First-principles data

According to HSE06+D3(BJ), trigonal Na₂Ga₂S₃Se (P3m1) (pressurized to 3 GPa) has an electronic DOS in a window of about ±0.2 eV centered on the Fermi energy of 0.347 states/eV per atom.

According to hybrid DFT (HSE06), tetragonal CaCuTeF (P4/nmm) (-0.75% equibiaxial strain in (001)) has a strain component in the direction normal to (001) of 0.808 %.

According to PET-OMAD-S (machine-learned potential), tetragonal Al₂AsSb (P-4m2) (+2.4% equibiaxial strain in (001)) (remark: without LO-TO splitting) has a maximum zone-center phonon frequency (no LO-TO splitting) of 335 cm^-1.

According to PET-OMAD-S (machine-learned potential), chalcopyrite MgSnAs₂ (I-42d) (remark: without LO-TO splitting) has a maximum zone-center phonon frequency (no LO-TO splitting) of 280 cm^-1.

At the MS-B86bl level, tetragonal Mn-Bi compound Mn₂Bi (P4/nmm) (remark: not the ground state) shows a net magnetization of 2.55 μB per atom.

According to DFT (r2SCAN), rhombohedral gallium aluminum phosphide Ga₂Al₅P₇ (R3m) (remark: without LO-TO splitting) has a maximum zone-center phonon frequency (no LO-TO splitting) of 487 cm^-1.

At the DFT (r2SCAN) level, monoclinic Ru-Co-Ni compound Ru₄CoNi₅ (P2/m) (remark: doubtful) shows a bulk modulus K of 245 GPa.

At the DFT (PBEsol) level, CdZn4Te4S (I-4) (remark: doubtful) shows an average electronic part of the relative permittivity of 8.712 and a static refractive index n(0) averaged over directions of 2.952.